alpha-Ga2O3 in R-3c, interstitial Fe, charge +2, 4 unpaired electrons, no free-carrier scattering, 1e20 defects/cm³ by r²SCAN + T-matrix and Boltzmann transport (remark: this method missed its lab check on dopants that give free carriers; the defect's scattering is probably a little low; leaves out scattering by the defect's spin or reorientation) => average phonon-defect scattering rate at 1.5 THz 6.8 ns⁻¹, average phonon-defect scattering rate at 2 THz 27 ns⁻¹, average phonon-defect scattering rate at 3 THz 200 ns⁻¹, average phonon-defect scattering rate at 4 THz 150 ns⁻¹, average phonon-defect scattering rate at 6 THz 150 ns⁻¹, average phonon-defect scattering rate at 8 THz 200 ns⁻¹
diamond cubic Si in Fd-3m, interstitial Na, charge +1, no free-carrier scattering, 1e20 defects/cm³ by r²SCAN + T-matrix and Boltzmann transport (remark: this method missed its lab check on dopants that give free carriers) => average phonon-defect scattering rate at 1 THz 0.037 ns⁻¹, average phonon-defect scattering rate at 1.5 THz 0.21 ns⁻¹, average phonon-defect scattering rate at 2 THz 0.75 ns⁻¹, average phonon-defect scattering rate at 3 THz 6.3 ns⁻¹, average phonon-defect scattering rate at 4 THz 44 ns⁻¹, average phonon-defect scattering rate at 6 THz 110 ns⁻¹
wurtzite ZnO in P63mc, C on Zn's site, charge +2, C relaxed off the site, no free-carrier scattering, 1e20 defects/cm³ by r²SCAN + T-matrix and Boltzmann transport (remark: this method missed its lab check on dopants that give free carriers; the defect's scattering is probably a little low; rough, as an atom is too loosely held to be harmonic) => average phonon-defect scattering rate at 1.5 THz 140 ns⁻¹, average phonon-defect scattering rate at 2 THz 120 ns⁻¹, average phonon-defect scattering rate at 3 THz 120 ns⁻¹, average phonon-defect scattering rate at 4 THz 120 ns⁻¹
c-BP, interstitial carbon atom (C_{i}), charge state +1, 1 unpaired electron, free-carrier scattering neglected, defect concentration 1 × 10²⁰ cm⁻³ by r²SCAN + T-matrix and Boltzmann transport (remark: this method missed its lab check on dopants that give free carriers; leaves out scattering by the defect's spin or reorientation) => average phonon-defect scattering rate at 1.5 THz 0.13 ns⁻¹, average phonon-defect scattering rate at 2 THz 0.46 ns⁻¹, average phonon-defect scattering rate at 3 THz 3.1 ns⁻¹, average phonon-defect scattering rate at 4 THz 16 ns⁻¹, average phonon-defect scattering rate at 6 THz 130 ns⁻¹, average phonon-defect scattering rate at 8 THz 110 ns⁻¹
β-Si3N4 in P63/m, gold on the silicon site (Au_{Si}), defect charge -3, Au in a relaxed off-site position, scattering by free carriers excluded, 1e20 defects per cm³ by r²SCAN + T-matrix and Boltzmann transport (remark: this method missed its lab check on dopants that give free carriers; the defect's scattering is probably a little low; this method makes the pure crystal's conductivity far too high) => average phonon-defect scattering rate at 2 THz 420 ns⁻¹, average phonon-defect scattering rate at 3 THz 350 ns⁻¹, average phonon-defect scattering rate at 4 THz 130 ns⁻¹, average phonon-defect scattering rate at 6 THz 210 ns⁻¹, average phonon-defect scattering rate at 8 THz 240 ns⁻¹, average phonon-defect scattering rate at 12 THz 220 ns⁻¹
4H-SiC, rhodium on the silicon site (Rh_{Si}), polytype 4H, site Si_h, q = +1, N_def = 1E20 cm^-3, carrier scattering excluded by r²SCAN + T-matrix and Boltzmann transport (remark: this method missed its lab check on dopants that give free carriers; the defect's scattering is probably a little low) => average phonon-defect scattering rate at 2 THz 0.87 ns⁻¹, average phonon-defect scattering rate at 3 THz 9.5 ns⁻¹, average phonon-defect scattering rate at 4 THz 200 ns⁻¹, average phonon-defect scattering rate at 6 THz 110 ns⁻¹, average phonon-defect scattering rate at 8 THz 63 ns⁻¹, average phonon-defect scattering rate at 12 THz 82 ns⁻¹
zinc-blende GaAs in F-43m, Sc on Ga's site, neutral, 1e20 defects/cm³ by r²SCAN + T-matrix and Boltzmann transport (remark: this method missed its lab check) => average phonon-defect scattering rate at 0.5 THz 0.076 ns⁻¹, average phonon-defect scattering rate at 1 THz 1.6 ns⁻¹, average phonon-defect scattering rate at 1.5 THz 17 ns⁻¹, average phonon-defect scattering rate at 2 THz 83 ns⁻¹, average phonon-defect scattering rate at 3 THz 34 ns⁻¹, average phonon-defect scattering rate at 4 THz 3.2 ns⁻¹
cubic BAs in F-43m, interstitial nitrogen atom (N_{i}), 1E20 defects/cc, defect charge +1, free-carrier scattering off by r²SCAN + T-matrix and Boltzmann transport (remark: this method missed its lab check on dopants that give free carriers; rough, as an atom is too loosely held to be harmonic) => average phonon-defect scattering rate at 1.5 THz 0.73 ns⁻¹, average phonon-defect scattering rate at 2 THz 3.1 ns⁻¹, average phonon-defect scattering rate at 3 THz 110 ns⁻¹, average phonon-defect scattering rate at 4 THz 98 ns⁻¹, average phonon-defect scattering rate at 6 THz 52 ns⁻¹, average phonon-defect scattering rate at 8 THz 49 ns⁻¹
zinc-blende GeSi in F-43m, N on Ge's site, ordered model, neutral, 1 unpaired electron, N relaxed off the site, 1e20 defects/cm³ by r²SCAN + T-matrix and Boltzmann transport (remark: this method missed its lab check; leaves out scattering by the defect's spin or reorientation; the real, disordered material conducts heat much less well) => average phonon-defect scattering rate at 0.5 THz 0.031 ns⁻¹, average phonon-defect scattering rate at 1 THz 0.52 ns⁻¹, average phonon-defect scattering rate at 1.5 THz 3.2 ns⁻¹, average phonon-defect scattering rate at 2 THz 17 ns⁻¹, average phonon-defect scattering rate at 3 THz 62 ns⁻¹, average phonon-defect scattering rate at 4 THz 110 ns⁻¹
monoclinic ZrO2 in P21/c, fluorine on the oxygen site (F_{O}), O_3c site, defect charge +1, N_def = 1×10²⁰ cm⁻³, scattering by carriers omitted by r²SCAN + T-matrix and Boltzmann transport (remark: this method missed its lab check on dopants that give free carriers; the defect's scattering is probably a little low; the host's anharmonic force constants fit less well than usual) => average phonon-defect scattering rate at 1.5 THz 0.20 ns⁻¹, average phonon-defect scattering rate at 2 THz 0.61 ns⁻¹, average phonon-defect scattering rate at 3 THz 5.1 ns⁻¹, average phonon-defect scattering rate at 4 THz 22 ns⁻¹, average phonon-defect scattering rate at 6 THz 48 ns⁻¹, average phonon-defect scattering rate at 8 THz 47 ns⁻¹
GaP, molybdenum on the gallium site (Mo_{Ga}), 1E20 defects/cc, defect charge -1, free-carrier scattering off by r²SCAN + T-matrix and Boltzmann transport (remark: this method missed its lab check on dopants that give free carriers; the defect's scattering is probably a little low) => average phonon-defect scattering rate at 0.5 THz 0.0034 ns⁻¹, average phonon-defect scattering rate at 1 THz 0.049 ns⁻¹, average phonon-defect scattering rate at 1.5 THz 0.23 ns⁻¹, average phonon-defect scattering rate at 2 THz 1.1 ns⁻¹, average phonon-defect scattering rate at 3 THz 20 ns⁻¹
ZnInGaO4 in R3m, Ta on In's site, ordered model, charge +2, no free-carrier scattering, 1e20 defects/cm³ by PBEsol (partly with r²SCAN force constants) + T-matrix and Boltzmann transport (remark: the same calculation in r2SCAN missed its lab check on dopants that give free carriers; the defect's scattering is probably a little low; the real, disordered material conducts heat much less well) => average phonon-defect scattering rate at 0.5 THz 0.025 ns⁻¹, average phonon-defect scattering rate at 1 THz 0.42 ns⁻¹, average phonon-defect scattering rate at 1.5 THz 7.4 ns⁻¹, average phonon-defect scattering rate at 2 THz 27 ns⁻¹, average phonon-defect scattering rate at 3 THz 72 ns⁻¹, average phonon-defect scattering rate at 4 THz 75 ns⁻¹
zinc blende AlP, oxygen on the phosphorus site (O_{P}), defect charge -1, O in a relaxed off-site position, scattering by free carriers excluded, 1e20 defects per cm³ by r²SCAN + T-matrix and Boltzmann transport (remark: this method missed its lab check on dopants that give free carriers; the defect's scattering is probably a little low) => average phonon-defect scattering rate at 1 THz 0.23 ns⁻¹, average phonon-defect scattering rate at 1.5 THz 1.3 ns⁻¹, average phonon-defect scattering rate at 2 THz 5.0 ns⁻¹, average phonon-defect scattering rate at 3 THz 49 ns⁻¹, average phonon-defect scattering rate at 4 THz 95 ns⁻¹, average phonon-defect scattering rate at 6 THz 130 ns⁻¹
c-BN, tantalum on the boron site (Ta_{B}), charge q = 0, 2S = 2, n_def = 1×10²⁰ cm⁻³ by PBEsol (partly with r²SCAN force constants) + T-matrix and Boltzmann transport (remark: the same calculation in r2SCAN missed its lab check; leaves out scattering by the defect's spin or reorientation; rough, as a distortion around the defect is nearly unstable; the force constants are rough) => average phonon-defect scattering rate at 3 THz 5.1 ns⁻¹, average phonon-defect scattering rate at 4 THz 7.7 ns⁻¹, average phonon-defect scattering rate at 6 THz 19 ns⁻¹, average phonon-defect scattering rate at 8 THz 43 ns⁻¹, average phonon-defect scattering rate at 12 THz 120 ns⁻¹, average phonon-defect scattering rate at 16 THz 130 ns⁻¹
GaN, germanium on the gallium site (Ge_{Ga}), 1E20 defects/cc, defect charge +1, free-carrier scattering off by HSE06 (partly with r²SCAN force constants) + T-matrix and Boltzmann transport (remark: the same calculation in r2SCAN missed its lab check on dopants that give free carriers; the defect's scattering is probably a little low) => average phonon-defect scattering rate at 1 THz 0.0030 ns⁻¹, average phonon-defect scattering rate at 1.5 THz 0.016 ns⁻¹, average phonon-defect scattering rate at 2 THz 0.054 ns⁻¹, average phonon-defect scattering rate at 3 THz 0.33 ns⁻¹, average phonon-defect scattering rate at 4 THz 1.6 ns⁻¹, average phonon-defect scattering rate at 6 THz 9.3 ns⁻¹
AlN, hydrogen on the nitrogen site (H_{N}), 1E20 defects/cc, defect charge +2, free-carrier scattering off by HSE06 (partly with r²SCAN force constants) + T-matrix and Boltzmann transport (remark: the same calculation in r2SCAN missed its lab check on dopants that give free carriers; the defect's scattering is probably a little low) => average phonon-defect scattering rate at 2 THz 0.50 ns⁻¹, average phonon-defect scattering rate at 3 THz 3.7 ns⁻¹, average phonon-defect scattering rate at 4 THz 85 ns⁻¹, average phonon-defect scattering rate at 6 THz 160 ns⁻¹, average phonon-defect scattering rate at 8 THz 130 ns⁻¹, average phonon-defect scattering rate at 12 THz 120 ns⁻¹